Computed values

DD-r2SCANH gives InTlCl₃ in #146 (+1.5% (0001) biaxial strain) a calculated E_g^dir of 4.072 eV.
HSE06 predicts that Fr2CuAgO4 in Amm2 (+2% uniaxial strain along [100]) has a lattice constant a of 5.816 Å, a b-axis length of 5.493 Å, a c of 12.42 Å, a ρ of 5.703 g/cm3, a mean nearest-neighbour (NN) spacing of 2.147 Å and a minimum first-shell coordination distance d_min of O of 1.832 Å.
GGA-PBEsol gives Rb3TaO8 in I-42m a bulk elastic modulus of 32 GPa.
r2SCAN+rVV10 predicts that Pd₃Mn in #166 has a calculated band-gap energy of 0.0 eV.
HSE06 predicts that Cu₂TlKBr₂Cl₂ in #5 has a calculated band-gap energy of 3.9 eV.
PBEsol+D3(BJ) gives Cd₂ZnBeS₄ in #111 a V/N of 20 Å³ per atom.
revTPSS gives CdBa₂H₆ in #164 a reciprocal of the direction-averaged inverse hole effective mass of 0.642 m0.
HSE06 gives BeMgCsI₅ in #1 a calculated band-gap energy of 4.8 eV.